DFT results

## reaction NH₃* + F* → NH₂* + HF* on the W(110) surface
harmonic transition-state theory on rev-vdW-DF2 results
remark: this method missed its lab check on barriers
common logarithm of the rate constant of the back reaction in s⁻¹ per site, at 300 °C and unit coverages: 9.3

## an isolated pair of neutral Rh and Ir atoms, lowest electronic state found, positive if the Ir end is positive
scalar-relativistic r²SCAN results
net electric dipole at a pair distance of 0.4 Å: -1.26 D
net electric dipole at a pair distance of 0.45 Å: 0.32 D
net electric dipole at a pair distance of 0.5 Å: -1.76 D
net electric dipole at a pair distance of 0.6 Å: 0.83 D
net electric dipole at a pair distance of 0.7 Å: -0.76 D
net electric dipole at a pair distance of 0.8 Å: -1.07 D

## CoSi thermal ALD (Co(acac)3 → Si₂Cl₆ → H₂) on Co/Si-terminated CoSi(100), doses: 10 Pa for 2 s then 100 Pa for 10 s then 100 Pa for 10 s, with 5 s purges, acac: acetylacetonate
a mean-field microkinetic model on r²SCAN+rVV10//rev-vdW-DF2 (worse than guessing on published processes) results
remark: this model missed its lab check; the model has no sink for the precursor's carbon, so any that stays limits growth; some by-products' volatility is assumed; the slab's lower magnetic state isn't used; no growth of CoSi; that may be false, as this functional puts deposition too far uphill
net growth per cycle (GPC) of Co at 300 °C: 0.032 atoms/nm²
net growth per cycle (GPC) of Si at 300 °C: 0.063 atoms/nm²

## corundum (Al₂O₃), bromine on the oxygen site (Br_{O}), spin magnetic moments of 2 and 1 μB in charge states +3 and +2, respectively
HISS results
remark: one charge is never the lowest (negative U); the spin is unsure
mass-weighted structural difference ΔQ = (Σ m_i ΔR_i²)^½ between charge states +3 and +2: 2.19 amu^½ Å
largest atom displacement on changing charge state, +3/+2: 0.21 Å

## Sn at the (101̄1)[12̄10] symmetric tilt grain boundary in hcp Ru, substitutional at Ru site, 1.52 solute atoms/nm²
PBEsol + Landauer transport results
remark: the same calculation in r2SCAN missed its lab check on pure metals' clean boundaries; may not be converged
additional specific resistance due to the solute: 0.219 fΩ m²
resistance-area product: 0.503 fΩ m²
electron reflection coefficient R (mean): 44.8 %
area-normalised Landauer conductance, G/A: 0.8920 ×10¹⁵ S/m²

## Ir self-diffusion along the coincidence interface of Ir(111) with Si-terminated 3C-SiC(111), commensurate 4:3 interface supercell, rotated 30°, SiC strained 1.9%/1.9%
r²SCAN results
remark: this method missed its lab check; an idealized interface
activation energy for diffusion along [1̄01] (including any defect formation energy): 3.79 eV
activation energy for diffusion along [12̄1] (including any defect formation energy): 3.79 eV
minimum activation energy over directions, referenced to bulk diffusion: -0.54 eV

## amorphous Si3N4 with 4.3 NH2 and 4.3 NH per nm², surface Si atom (bonded to 4 N, and to F of the adsorbate; 1.7 Å below the adsorbate-free surface's top heavy atom) beside intact adsorbed WF6, coverage 0.86 per nm²
HSE06 ΔSCF on r²SCAN+rVV10 geometries results
remark: its lab check passed, but had no case like this; one small patch, and a learned potential made the glass; the surface is metastable, as it has a lower form; partly dissociated, with a bond stretched by over 18%
Si 2p3/2 BE (vs. E_vac of the adsorbate-free surface, one-point calibration to experiment): 105.87 eV
E_B(Si 2p3/2) − E_B(substrate Si 2p3/2): 0.60 eV

## indium-doped Si₃Ge (P-4m2) with [In_Ge] = 1.5×10²¹ cm⁻³ (12.5% of that sublattice), ordered alloy, periodically repeated neutral dopants, lattice constants fixed at the undoped r2SCAN values, no SOC
r²SCAN results
remark: not checked against measurements; the mass is rough, as the band is strongly mixed
v_doped/v_undoped (band velocity at the Fermi surface, supercell folding corrected): 0.98

## InGaZnO4 [P2/m], Li on Zn's site next to interstitial H, Ga and Zn ordered in rows, charge +1, spin 1/2, about C1 symmetry, nucleus: Ga with 5 O at 1.85 to 2.10 Å, 1.98 Å from the atom with the most spin
PBEsol on HSE06 geometries results
remark: the isotropic part lacks core polarization
isotropic hf interaction constant a of ⁶⁹Ga: -42.5 MHz
⁶⁹Ga anisotropic hyperfine parameter b (A∥ = a + 2b): -0.62 MHz

## interstitial O in amorphous Ga-Zn-O with an Ga/Zn atomic ratio of 5/1, at a site where it rests at charge 0 as a peroxide ion, with O bonded to Ga at 1.82 Å, and O bonded to Zn at 1.92 Å, Ga at 1.92 Å, Fermi level at the conduction band minimum, against ½O2
HISS results
remark: a learned potential made the glass; not checked against measurements, and a related check on crystals missed; one site in one model
charged-state formation energy (q = 0): 1.31 eV
charged-state formation energy (q = -2): -2.88 eV

## bare Cu(110) surface, etch step CH3Cl(g) → CH3 (on 2 Cu) + Cl (on 2 Cu) (CH3Cl breaking its C-Cl bond), cell area 1.08 nm²
transition-state theory on r²SCAN+rVV10 results
remark: not checked against measurements; a structure isn't fully relaxed
log10 of the rate per vacant site in s⁻¹ for barrier crossing from the gas phase, 1 Torr and 25 °C: 2.0
log10 of the rate per vacant site in s⁻¹ for barrier crossing from the gas phase, 1 Torr and 250 °C: 2.3
log10 of the rate per vacant site in s⁻¹ for barrier crossing from the gas phase, 1 Torr and 600 °C: 2.7
log10 of the kinetic constant in s⁻¹ for the adsorbed molecule passing over the barrier at 25 °C: 2.6
log10 of the kinetic constant in s⁻¹ for the adsorbed molecule passing over the barrier at 250 °C: 6.9
log10 of the kinetic constant in s⁻¹ for the adsorbed molecule passing over the barrier at 600 °C: 9.2

## Ta(CH3O)5 adsorbed on Si-terminated TaSi2(10-12)
RPBE//rev-vdW-DF2 results
remark: the same calculation in rev-vdW-DF2 missed its lab check
binding energy to the surface (negative if bound): 0.84 eV
energy of formation from Ta(s), CH₄(g), H₂O(g) and H₂(g): 4.09 eV